DFT results

Task: estimate the PBEsol (partly with r2SCAN force constants) + T-matrix and Boltzmann transport result for As on N's site in β-Si3N4 (P63/m) (6h N site, charge +2, As relaxed off the site, like an interstitial beside a vacancy, no free-carrier scattering, 1e20 defects/cm³) (remark: the same calculation in r2SCAN missed its lab check on dopants that give free carriers; the defect's scattering is probably a little low; this method makes the pure crystal's conductivity far too high).
Answer: in-plane (⊥ c) lattice thermal conductivity at room temperature 39.2 W m⁻¹ K⁻¹ and κ_L ∥ c at room temperature 64.7 W m⁻¹ K⁻¹

Q: What does HSE06 (partly with r2SCAN force constants) + T-matrix and Boltzmann transport give for In_Si in 4H-SiC (4H polytype, Si(h) site, q = -1, no phonon-carrier scattering, defect concentration 1×10²⁰ cm⁻³, directionally averaged) (remark: the same calculation in r2SCAN missed its lab check on dopants that give free carriers; the defect's scattering is probably a little low; from a small supercell, whose images affect the defect strongly)?
A: The κ_lat at room temperature with the defect modeled as a pure force-constant perturbation is 346 W m⁻¹ K⁻¹.

Task: estimate the r2SCAN + T-matrix and Boltzmann transport result for As_Mg in MgO (magnesium oxide) ([defect] = 1×10²⁰ cm⁻³, q = +3, ignoring scattering from mobile carriers) (remark: this method missed its lab check on dopants that give free carriers).
Answer: LTC at room temperature with the defect modelled solely by its mass difference ΔM 45.2 W m⁻¹ K⁻¹

Task: estimate the HSE06 (partly with r2SCAN force constants) + T-matrix and Boltzmann transport result for Si_i in AlN (aluminum nitride) (q = +4, defect density 1×10²⁰ cm⁻³, without phonon-carrier scattering, orientational average) (remark: the same calculation in r2SCAN missed its lab check on dopants that give free carriers; the defect's scattering is probably a little low; rough, as an atom is too loosely held to be harmonic).
Answer: LTC at room temperature with the defect modelled as massless and altering only the interatomic force constants 106 W m⁻¹ K⁻¹

Q: What does HSE06 (partly with r2SCAN force constants) + T-matrix and Boltzmann transport give for B on Sn's site in rutile SnO2 (P42/mnm) (charge -1, B relaxed off the site, like an interstitial beside a vacancy, no free-carrier scattering, 1e20 defects/cm³) (remark: the same calculation in r2SCAN missed its lab check on dopants that give free carriers; the defect's scattering is probably a little low)?
A: The in-plane (⊥ c) lattice thermal conductivity at room temperature is 24.4 W m⁻¹ K⁻¹ and the κ_L ∥ c at room temperature is 33.7 W m⁻¹ K⁻¹.

Q: What does r2SCAN + T-matrix and Boltzmann transport give for Ca on Al's site in alpha-Al2O3 (R-3c) (charge -1, no free-carrier scattering, 1e20 defects/cm³, averaged over directions) (remark: this method missed its lab check on dopants that give free carriers; the defect's scattering is probably a little low)?
A: The κ_lat at room temperature with the defect modeled as a pure force-constant perturbation is 32.5 W m⁻¹ K⁻¹.

Task: estimate the r2SCAN + T-matrix and Boltzmann transport result for Al_Ge in Ge ([defect] = 1×10²⁰ cm⁻³, q = -1, ignoring scattering from mobile carriers) (remark: this method missed its lab check on dopants that give free carriers).
Answer: LTC at room temperature with the defect modelled solely by its mass difference ΔM 54.4 W m⁻¹ K⁻¹ and κ_lat at room temperature with the defect modeled as a pure force-constant perturbation 54.3 W m⁻¹ K⁻¹

Q: What does PBEsol (partly with r2SCAN force constants) + T-matrix and Boltzmann transport give for C_B in cubic BAs ([defect] = 1×10²⁰ cm⁻³, q = +1, ignoring scattering from mobile carriers) (remark: the same calculation in r2SCAN missed its lab check on dopants that give free carriers)?
A: The LTC at room temperature with the defect modelled solely by its mass difference ΔM is 1250 W m⁻¹ K⁻¹ and the κ_lat at room temperature with the defect modeled as a pure force-constant perturbation is 677 W m⁻¹ K⁻¹.

Q: What does r2SCAN + T-matrix and Boltzmann transport give for Fe_i in AlAs (aluminum arsenide) (1×10^20 uncharged defects per cm³, each with 2 unpaired electrons) (remark: this method missed its lab check; leaves out scattering by the defect's spin or reorientation)?
A: The LTC at room temperature with the defect modelled as massless and altering only the interatomic force constants is 70.7 W m⁻¹ K⁻¹.

Task: estimate the PBEsol (partly with r2SCAN force constants) + T-matrix and Boltzmann transport result for the vanadium interstitial in Si (net charge: +2, unpaired electrons: 3, free-carrier scattering omitted) (remark: the same calculation in r2SCAN missed its lab check on dopants that give free carriers; leaves out scattering by the defect's spin or reorientation).
Answer: κ_L at room temperature with 1 × 10¹⁷ defects/cm³ 131 W m⁻¹ K⁻¹, phononic thermal conductivity at room temperature with 1 × 10¹⁸ defects per cubic centimeter 130 W m⁻¹ K⁻¹, k_L (300 K, defect conc. 1e19 cm⁻³) 122 W m⁻¹ K⁻¹, κ_latt(300 K) at a defect concentration of 1×10²⁰ cm⁻³ 84.7 W m⁻¹ K⁻¹ and lattice thermal conductivity at room temperature for a defect concentration of 1 × 10²¹ cm⁻³ 35.6 W m⁻¹ K⁻¹

Task: estimate the PBEsol (partly with r2SCAN force constants) + T-matrix and Boltzmann transport result for Sb on Ga's site in β-Ga2O3 (C2/m) (octahedral Ga site, charge +2, no free-carrier scattering, 1e20 defects/cm³, averaged over directions) (remark: the same calculation in r2SCAN missed its lab check on dopants that give free carriers).
Answer: LTC at room temperature with the defect modelled solely by its mass difference ΔM 16.2 W m⁻¹ K⁻¹

Task: estimate the HSE06 (partly with r2SCAN force constants) + T-matrix and Boltzmann transport result for Ni_i in GaN (gallium nitride) (charge state +2, 2 unpaired electrons, free-carrier scattering neglected, defect concentration 1 × 10²⁰ cm⁻³) (remark: the same calculation in r2SCAN missed its lab check on dopants that give free carriers; the defect's scattering is probably a little low; leaves out scattering by the defect's spin or reorientation).
Answer: in-plane (⊥ c) lattice thermal conductivity at room temperature 126 W m⁻¹ K⁻¹ and κ_L ∥ c at room temperature 116 W m⁻¹ K⁻¹

Q: What does r2SCAN + T-matrix and Boltzmann transport give for C_B in c-BN (off-centre C configuration, q = -1, n_def = 1 × 10^20 cm^-3, phonon–electron scattering omitted) (remark: this method missed its lab check on dopants that give free carriers; the defect's scattering is probably a little low)?
A: The phonon thermal conductivity at room temperature with mean free paths limited to 20 nm by boundary scattering is 56.5 W m⁻¹ K⁻¹, the phonon thermal conductivity at room temperature with mean free paths limited to 100 nm by boundary scattering is 140 W m⁻¹ K⁻¹ and the phonon thermal conductivity at room temperature with mean free paths limited to 1000 nm by boundary scattering is 274 W m⁻¹ K⁻¹.

Task: estimate the HSE06 (partly with r2SCAN force constants) + T-matrix and Boltzmann transport result for Bi_C in diamond (C) ([defect] = 1×10²⁰ cm⁻³, q = +1, ignoring scattering from mobile carriers) (remark: the same calculation in r2SCAN missed its lab check on dopants that give free carriers; from a small supercell, whose images affect the defect strongly).
Answer: phonon thermal conductivity at room temperature with mean free paths limited to 20 nm by boundary scattering 63.2 W m⁻¹ K⁻¹, phonon thermal conductivity at room temperature with mean free paths limited to 100 nm by boundary scattering 170 W m⁻¹ K⁻¹ and phonon thermal conductivity at room temperature with mean free paths limited to 1000 nm by boundary scattering 305 W m⁻¹ K⁻¹

Q: What does HSE06 (partly with r2SCAN force constants) + T-matrix and Boltzmann transport give for V_O in ZnInGaO4 (zinc indium gallium oxide) (#160) (ordered model, neutral defect, O site with 1 Ga and 3 Zn nearest neighbors, orientational average) (remark: the same calculation in r2SCAN missed its lab check; the real, disordered material conducts heat much less well; a lower structure may have been missed; this charge state may not be the stable one)?
A: The κ_L at room temperature with 1 × 10¹⁷ defects/cm³ is 25.4 W m⁻¹ K⁻¹, the phononic thermal conductivity at room temperature with 1 × 10¹⁸ defects per cubic centimeter is 25.3 W m⁻¹ K⁻¹, the k_L (300 K, defect conc. 1e19 cm⁻³) is 24.4 W m⁻¹ K⁻¹, the κ_latt(300 K) at a defect concentration of 1×10²⁰ cm⁻³ is 19.7 W m⁻¹ K⁻¹ and the lattice thermal conductivity at room temperature for a defect concentration of 1 × 10²¹ cm⁻³ is 11.3 W m⁻¹ K⁻¹.

Q: What does PBEsol (partly with r2SCAN force constants) + T-matrix and Boltzmann transport give for Na_i in zinc-blende Ge0.5Si0.5 (ordered approximant, net defect charge +1 e, 1×10²⁶ defects/m³, e-ph scattering omitted) (remark: the same calculation in r2SCAN missed its lab check on dopants that give free carriers; the real, disordered material conducts heat much less well)?
A: The phonon thermal conductivity at room temperature with mean free paths limited to 20 nm by boundary scattering is 7.38 W m⁻¹ K⁻¹, the phonon thermal conductivity at room temperature with mean free paths limited to 100 nm by boundary scattering is 16.4 W m⁻¹ K⁻¹ and the phonon thermal conductivity at room temperature with mean free paths limited to 1000 nm by boundary scattering is 37.3 W m⁻¹ K⁻¹.